formula & space group & case & method & remark & result \\
\hline
freestanding (001)-oriented HfO$_2$ thin film 6 cation layers thick, cut from the ferroelectric orthorhombic Pca2_1 phase & - & polar axis c, with 2 × (OH⁻ added on the positive face and H⁺ added on the negative face) per 26 Å² cell, faces named by its polarization as cut & r²SCAN+rVV10 & not checked against measurements & E$_{rel}$ of the parent crystal (reference: bulk monoclinic P21/c) 44.8 meV per cation \\
La$_2$O$_3$ on SiO$_2$ (both amorphous) & - & O atom (bonded to 5 La at 2.35 to 2.96 Å; 4.4 Å into the amorphous La2O3 from the interface) in a stack & PBEsol ΔSCF on HSE06 geometries & atoms' shifts narrowly missed their lab check; one small model of the interface & O 1s core-level shift with respect to the mean binding energy in the a-La$_2$O$_3$ interior 0.15 eV; initial-state O 1s CLS (vs. a-La$_2$O$_3$ interior average) 0.18 eV; final-state part of the O 1s CLS (vs. a-La$_2$O$_3$ interior mean) -0.03 eV \\
Ca4Ni4Ge3 & Cmcm & r2SCAN structure, axes a < b < c & LAK + Boltzmann transport with a constant mean free path & not checked against measurements & orbital MR (B ⊥ I, Bλ = 100 T nm, three-axis average) 4.2 %; orbital MR (B ⊥ I, Bλ = 1000 T nm, three-axis average) 82 %; longitudinal orbital magnetoresistance Δρ/ρ at Bℓ = 100 T nm, averaged over three axes 3.4 %; longitudinal orbital magnetoresistance Δρ/ρ at Bℓ = 1000 T nm, averaged over three axes 38 % \\
OH-terminated a-MoO$_3$ (4.1 OH/nm²) as a model for molybdenum native oxide & - & MoCl5 adsorbed on a full inhibitor layer of ethanol (bound by EtOH + OH* → C2H5O* + H2O; 3.4 per nm²), 1.46 nm² of surface per supercell & transition-state theory on rev-vdW-DF2//r²SCAN+rVV10 & not checked against measurements; one patch of a glass that a learned potential made; with estimated vibrations & Arrhenius activation energy of molecular desorption at 400 °C 1.16 eV; decadic logarithm of the molecular desorption rate constant in s⁻¹ at 250 °C 6.1; decadic logarithm of the molecular desorption rate constant in s⁻¹ at 400 °C 8.7; decadic logarithm of the molecular desorption rate constant in s⁻¹ at 550 °C 10.2 \\
single gas-phase pair of neutral Cu and Ir atoms & - & b = 0 trajectory on the lowest electronic state found, as a function of relative translational energy & scalar-relativistic PBE0 & not checked against measurements & internuclear separation at closest approach for E = 300 eV 0.870 Å; internuclear separation at closest approach for E = 1000 eV 0.655 Å; internuclear separation at closest approach for E = 3000 eV 0.4822 Å \\
clean Mo(110) & - & reaction [C5H4N]* + Ru(EtCp)2 → EtCp* + [C5H4N]Ru(EtCp)* (Ru(EtCp)2 = bis(ethylcyclopentadienyl)ruthenium) at a full inhibitor layer of pyridine (bound by pyridine → C5H4N* + ½ H2; 4.6 per nm²), 1.54 nm² surface unit cell, gas-phase pressure of 10 Pa & transition-state theory on r²SCAN+rVV10 & not checked against measurements; from a constrained structure, not a true saddle; the final products' energy is unknown; with estimated vibrations & log10 of the net turnover frequency in s⁻¹ at 150 °C, neglecting competing reactions -64.9; log10 of the net turnover frequency in s⁻¹ at 250 °C, neglecting competing reactions -52.8; log10 of the net turnover frequency in s⁻¹ at 350 °C, neglecting competing reactions -44.6 \\
reaction Co(iPr-dad)2* → Co(CH3CH(CH3)NCHCHNC(CH3)CH3)(iPr-dad)* + H* on Al/Co-terminated CoAl(110) & - & iPr-dad: 1,4-diisopropyl-1,4-diazabutadiene & rev-vdW-DF2 & this method puts whole depositions too far uphill; the program warned about an electronic state & energy of reaction with all species adsorbed separately -2.17 eV \\
amorphous indium gallium zinc oxide with an atomic ratio of In:Ga:Zn = 2:1:3 & - & O atom (bonded to 2 In, 1 Ga and 1 Zn; 2.84 Å from the defect) at an O vacancy holding two H (charge 0; as two H on metals; the missing O was bonded to 1 In and 2 Zn; nearest metals Zn at 2.2 Å, In at 2.2 Å, Zn at 2.4 Å, In at 2.9 Å and Zn at 3.2 Å) & DFT-r2SCAN & such values missed their lab check; a learned potential made the glass & ¹⁷O C_Q -2.59 MHz; electric-field-gradient (EFG) asymmetry η 0.70 \\
amorphous SiO$_2$ with 4.1 Si-CH$_3$ groups/nm² & - & C atom (in a molecule with no bond to the surface; bonded to 2 H, C and Si) of intact adsorbed Si(nPr)(OMe)3, at a coverage of 0.69/nm² & PBEsol ΔSCF on r²SCAN+rVV10 geometries & its lab check passed, but had no case like this; one small patch, and a learned potential made the glass & C 1s core ionization energy (relative to the vacuum level of the surface with no adsorbate, calibrated using one experimental peak) 289.12 eV \\
single gas-phase pair of neutral Ni and Hg atoms & - & lowest potential curve found, separated-atom asymptote set to zero & scalar-relativistic PBE0 & not checked against measurements & interatomic potential energy U(r) at r = 0.8 Å 464.1 eV; interatomic potential energy U(r) at r = 0.9 Å 283.8 eV; interatomic potential energy U(r) at r = 1 Å 178.7 eV; interatomic potential energy U(r) at r = 1.1 Å 114.6 eV; interatomic potential energy U(r) at r = 1.2 Å 74.16 eV; interatomic potential energy U(r) at r = 1.3 Å 47.82 eV \\
3C-SiC & - & carbon-vacancy-assisted migration of carbon-site nitrogen, path: the lowest for long-range travel, charge +2 & DFT-r2SCAN & a rival form or path lies close; the pair may not be bound; not checked against measurements & pressure derivative of the migration barrier, dE_m/dP 2.1 Å^3; lowest slope of migration energy vs. tensile biaxial strain in the (001) plane among hop orientations -226 meV/%; strain derivative of the migration barrier for biaxial strain in the (001) plane (tensile positive), maximum over orientations 306 meV/%; minimum strain derivative of the migration barrier over orientations, uniaxial stress along [110] (tensile strain positive) -175 meV/%; largest (most positive) strain coefficient of the migration energy among orientations, under uniaxial tension along [110] 187 meV/% \\
AlN (wurtzite), Zn content 8.33% and Ti content 8.33% of cation sites & - & film orientation (0001), -2% biaxial strain, Al$_{40}$Zn$_4$Ti$_4$N$_{48}$ simulation cell, one quasi-random structure & r²SCAN+rVV10 & - & average Born effective charge of Al perpendicular to the c axis 2.59 e; average Born effective charge of Al along the c axis 2.73 e; average Born effective charge of Zn perpendicular to the c axis 1.71 e; average Born effective charge of Zn along the c axis 2.03 e; average Born effective charge of Ti perpendicular to the c axis 3.41 e; average Born effective charge of Ti along the c axis 4.00 e \\
amorphous InGaZnO$_4$ (a-InGaZnO$_4$) & - & O atom (neighbours Ga at 1.77 Å (which has 4 O), Ga at 1.85 Å (4 O), Zn at 2.01 Å (4 O); 3.07 Å from the defect) at an O vacancy holding one H (charge +1; as H on metal; the missing O was bonded to 2 Ga and 1 Zn; nearest metals Ga at 1.8 Å, Zn at 1.8 Å, Ga at 2.9 Å, Zn at 3.8 Å and Ga at 3.9 Å) & HSE06 on r²SCAN geometries & such values missed their lab check; a learned potential made the glass & ¹⁷O C_Q 5.20 MHz; electric-field-gradient (EFG) asymmetry η 0.39 \\
zinc-blende Si$_{0.5}$Ge$_{0.5}$ & - & S$_\text{Si}$ defect, ordered alloy, lowest-energy configuration for each charge state & DFT-r2SCAN & not checked against measurements & elastic dipole P at charge +2, Fermi level at the valence band maximum, with P$_{ij}$ = P δ$_{ij}$ (positive for expansion of the host) 2.6 eV \\
gas-phase reaction TeHBr → TeH + Br & - & - & PBE0-D3(BJ) & - & Te-Br bond distance to the departing ligand in the reactant complex 2.485 Å; total Wiberg-Mayer bond order to the leaving ligand 0.95; relaxed stretching force constant of the bond being broken 205 N/m; Bader charge of the leaving ligand in the reactant -0.35 e; ΔE$_{elec}$ for dissociation into unrelaxed fragments 246 kJ/mol \\
TiNiSi-type LaPtSn & Pnma & relaxed using the r2SCAN functional, b the shortest axis and c the longest & DFT-r2SCAN & - & Sharvin conductance per unit area through the (001) plane 0.288 ×10¹⁵ S/m²; Sharvin conductance per unit area through the (100) plane 0.294 ×10¹⁵ S/m²; Sharvin conductance per unit area through the (010) plane 0.482 ×10¹⁵ S/m²; Sharvin conductance per unit area through the (110) plane 0.433 ×10¹⁵ S/m²; Sharvin conductance per unit area through the (101) plane 0.300 ×10¹⁵ S/m²; Sharvin conductance per unit area through the (011) plane 0.450 ×10¹⁵ S/m² \\
α-Al$_2$O$_3$ & R$\bar{3}$c & (N$_\text{O}$–C$_\text{Al}$) defect complex, defect charge -2, C1 point symmetry & PBEsol at r²SCAN's lattice & - & C–N bond length at the defect 1.235 Å \\
gaseous GeH2(OMe2)⁻ & - & doublet, in loosely held pieces, anion of: (dimethyl ether)dihydridogermanium & ωB97X-D3(BJ) & - & Ge-H distance (min.) 1.618 Å; Ge–O separation 4.857 Å \\
aqueous conversion of [Cr(OH)(H2O)4]⁺ (square pyramidal, quintet) to [Cr(OH)(H2O)3]⁺ (square planar, quintet) & - & water in the balanced reaction taken as liquid & r²SCAN-D4/SMD//B3LYP-D4 with no outer waters & not checked against measurements & standard Gibbs free energy change at 25 °C 4.8 kJ/mol \\
diffusion of the pair of substitutional Ge and a vacancy on Si sites along the Σ5 (210)[001] symmetric tilt grain boundary in diamond-cubic Si & - & charge state 0 & DFT-HSE06 & not checked against measurements & [001] migration barrier 2.34 eV; [1$\bar{2}$0] migration barrier 2.38 eV; minimum migration barrier over directions, relative to the bulk value 1.73 eV; migration barrier in the easiest direction minus the bulk's, plus the segregation energy -0.30 eV \\
gaseous GeH2Cl & - & name: chlorogermyl radical & binary-encounter-Bethe (BEB) theory on Hartree-Fock orbitals with an ωB97M-V threshold & not checked against measurements & k$_{iz}$ (Maxwellian, T$_e$ = 2 eV) 2.6e-16 m³/s; k$_{iz}$ (Maxwellian, T$_e$ = 3 eV) 1.9e-15 m³/s; k$_{iz}$ (Maxwellian, T$_e$ = 5 eV) 1.2e-14 m³/s; k$_{iz}$ (Maxwellian, T$_e$ = 10 eV) 5.8e-14 m³/s \\
cubic rocksalt (B1) GaN with calcium and zirconium substituting 12.5% and 12.5% of the cations, respectively & - & cell and ions relaxed to zero stress, single Ga$_{36}$Ca$_6$Zr$_6$N$_{48}$ SQS cell & HSE06 on r²SCAN+rVV10 geometries & not checked against measurements & E$_{VBM}$ − E$_{VBM}$(wurtzite), aligned at the anions -0.32 eV; E$_{CBM}$ − E$_{CBM}$(wurtzite), aligned at the anions 0.19 eV \\
TS1 for In–As cleavage by H$_3$PO$_4$ in the InAs cluster model InCl$_2$(H$_2$O)-AsH$_2$ in aqueous solution & - & 3 further explicit waters, etchant at 1 mol/L, a path on which the metal first binds the new group; at this point: In-O forms & B3LYP-D4/C-PCM & - & r(In–As_leaving) 2.593 Å; imaginary frequency (absolute value) 66 1/cm; forming In–O bond distance 2.714 Å; angle of the bond being formed to the leaving-group bond 94 ° \\
clean W(110) & - & Mo(CO)6 adsorbed on a full inhibitor layer of acetylacetone (enol) (bound by Hacac → C5H7O2* + ½ H2; 2.7 per nm²), less one molecule per cell,, 1.48 nm² of surface per supercell & transition-state theory on r²SCAN+rVV10 & not checked against measurements; the adsorbed molecule has taken so much charge that it has all but reacted; with estimated vibrations & Arrhenius activation energy of molecular desorption at 250 °C 5.49 eV; log10 of the prefactor of molecular desorption in s⁻¹ at 250 °C 19.5; decadic logarithm of the molecular desorption rate constant in s⁻¹ at 150 °C -45.9; decadic logarithm of the molecular desorption rate constant in s⁻¹ at 250 °C -33.4; decadic logarithm of the molecular desorption rate constant in s⁻¹ at 350 °C -24.9 \\